DFT results

Task: estimate the HSE06 at r²SCAN's lattice result for the Au–C complex (Au_Si–C_Si) in diamond cubic Si (charge -1, C3v symmetry, local vibrational mode: the only one, 2-fold degenerate).
Answer: vibrational wavenumber in the harmonic approximation using a cell with 64 sites and a single k point 698 cm⁻¹

Q: What does rev-vdW-DF2 give for the band of the Si-N stretch of NH2 bonded to Si (mixed with the motion of the slab's own bonds; one mode per cell) at the reacting site before the step N-H* + SiH3(NiPr2) → N-SiH3* + HNiPr2 on β-Si3N4(0001) surface terminated with 6.0 NH2 and 6.0 NH per nm² (cell covering 1.5 square nanometres) (remark: such values missed their lab check in r2SCAN+rVV10)?
A: The harm. freq. is 813 cm⁻¹.